First-principles data

| Formula | Space group | Theory | Theoretical band gap [eV] |
|---|---|---|---|
| PbCdSn2S4 | C2/m | r²SCAN | 0.7 |